Computed values

compound, symmetry, system, theory, remark, result
Y2Ni2Sn, -, "(010) slab, approximately 11 Å thick, with Au on the outermost Ni sites", GGA-PBEsol, -, ⟨d_NN⟩ 2.649 Å; thickness d from the bottommost to the topmost atom 10.86 Å; shortest interatomic distance between a substituted site and the remainder of the film 2.506 Å
LaY4Ag, P4/mmm, "(1 1 0) surface plane, slab thickness = 10.1 Å", r²SCAN, -, ⟨d_NN⟩ 3.247 Å; separation of the film's two opposite outermost atomic planes 7.401 Å; min. internuclear distance 3.007 Å
Pt2SnBi, -, "(001) slab, approximately 15 Å in thickness, {10-10}-oriented in the parent hexagonal frame, arsenic in place of the outermost bismuth", GGA-PBEsol, -, ⟨d_NN⟩ 2.707 Å; thickness d from the bottommost to the topmost atom 12.48 Å; shortest interatomic distance between a substituted site and the remainder of the film 2.646 Å
In2O3, Pbcn, "(010) surface, 8.3 Å film", r²SCAN, -, ⟨d_NN⟩ 2.106 Å; separation of the film's two opposite outermost atomic planes 7.727 Å; min. internuclear distance 2.018 Å
RbCaCl3, R3c, "(11-20) surface, 7.5 Å film", HSE, -, ⟨d_NN⟩ 2.773 Å; separation of the film's two opposite outermost atomic planes 6.576 Å; min. internuclear distance 2.602 Å
Mg3PdZn, -, "(110) film, about 9 Å thick (on the ordered crystal's own axes), with In for the outermost Mg", GGA-PBEsol, -, ⟨d_NN⟩ 2.716 Å; thickness d from the bottommost to the topmost atom 7.649 Å; shortest interatomic distance between a substituted site and the remainder of the film 2.754 Å
Ba6CaMg, -, "(100) film, about 10 Å thick ({110} on the underlying tetragonal axes), with Y for the outermost Ca", GGA-PBEsol, -, ⟨d_NN⟩ 3.822 Å; thickness d from the bottommost to the topmost atom 6.394 Å; shortest interatomic distance between a substituted site and the remainder of the film 3.649 Å
Pb2OF2, P42/nmc, "(1 0 0) surface plane, slab thickness = 16.3 Å", HSE, -, ⟨d_NN⟩ 2.318 Å; separation of the film's two opposite outermost atomic planes 16.50 Å; min. internuclear distance 2.219 Å
Zr3Sn, -, "(001) slab, approximately 10 Å thick, with Pb on the outermost Sn sites", GGA-PBEsol, -, ⟨d_NN⟩ 2.977 Å; thickness d from the bottommost to the topmost atom 8.422 Å; shortest interatomic distance between a substituted site and the remainder of the film 3.065 Å
FeMoO4Cl, P4/nmm, "two-dimensional structure, thickness 1 layer", r2SCAN+rVV10, not the ground state, ⟨d_NN⟩ 1.847 Å; thickness d from the bottommost to the topmost atom 7.440 Å; unit-cell parameter a 6.657 Å
Cu8Si, I4/mmm, "(100) surface, 11.3 Å film", r²SCAN, -, ⟨d_NN⟩ 2.454 Å; separation of the film's two opposite outermost atomic planes 9.842 Å; min. internuclear distance 2.420 Å
ScVB4, P6/mmm, "(11-20) surface plane, slab thickness = 6.0 Å", r²SCAN, -, ⟨d_NN⟩ 1.944 Å; separation of the film's two opposite outermost atomic planes 4.920 Å; min. internuclear distance 1.700 Å
LaIrGe2Si, I4mm, "(1 0 0) surface plane, slab thickness = 4.4 Å", r²SCAN, -, ⟨d_NN⟩ 2.560 Å; separation of the film's two opposite outermost atomic planes 2.770 Å; min. internuclear distance 2.355 Å
Sr2Cu3O5, Cmmm, "(1 0 0) surface plane, slab thickness = 3.9 Å", r²SCAN, -, ⟨d_NN⟩ 1.985 Å; separation of the film's two opposite outermost atomic planes 2.761 Å; min. internuclear distance 1.842 Å
NbWTe4, Cm, "two-dimensional structure, thickness 1 layer", rev-vdW-DF2, -, ⟨d_NN⟩ 2.751 Å; thickness d from the bottommost to the topmost atom 3.855 Å; unit-cell parameter a 3.573 Å; lattice constant b 6.195 Å
KRuO3, P21/c, "(010) surface, 8.2 Å film", HSE, -, ⟨d_NN⟩ 1.940 Å; separation of the film's two opposite outermost atomic planes 8.113 Å; min. internuclear distance 1.706 Å
BaAgInP2, C2/m, "(110) surface, 8.1 Å film", HSE, -, ⟨d_NN⟩ 2.605 Å; separation of the film's two opposite outermost atomic planes 6.811 Å; min. internuclear distance 2.435 Å
Ti2Ru3Ga, P4/mmm, "(1 0 1) surface plane, slab thickness = 11.5 Å", r²SCAN, -, ⟨d_NN⟩ 2.533 Å; separation of the film's two opposite outermost atomic planes 10.31 Å; min. internuclear distance 2.404 Å
GePbC, P-3m1, "(11-20) surface plane, slab thickness = 7.7 Å", r²SCAN, -, ⟨d_NN⟩ 2.006 Å; separation of the film's two opposite outermost atomic planes 6.048 Å; min. internuclear distance 1.829 Å
LaAuSi, P-6m2, "(11-20) surface plane, slab thickness = 4.3 Å", r²SCAN, -, ⟨d_NN⟩ 2.678 Å; separation of the film's two opposite outermost atomic planes 2.143 Å; min. internuclear distance 2.457 Å
SrMgAg2Zn2, P-3m1, "(11-20) surface plane, slab thickness = 9.0 Å", r²SCAN, -, ⟨d_NN⟩ 2.781 Å; separation of the film's two opposite outermost atomic planes 6.765 Å; min. internuclear distance 2.596 Å
SnZn2Sb2, I4cm, "(1 0 0) surface plane, slab thickness = 8.3 Å", GGA-PBEsol, -, ⟨d_NN⟩ 2.658 Å; separation of the film's two opposite outermost atomic planes 7.486 Å; min. internuclear distance 2.582 Å
Pt3Ag2, I4/mmm, "(1 1 0) surface plane, slab thickness = 5.9 Å", r²SCAN, -, ⟨d_NN⟩ 2.740 Å; separation of the film's two opposite outermost atomic planes 4.159 Å; min. internuclear distance 2.661 Å
Rb3O4F, I4/mmm, "(100) surface, 10.1 Å film", r²SCAN, -, ⟨d_NN⟩ 2.016 Å; separation of the film's two opposite outermost atomic planes 8.158 Å; min. internuclear distance 1.306 Å